Simulation summary

crystal	symmetry	method	enthalpy of formation [eV/atom]
ScAuGa	P-62m	r²SCAN	-0.8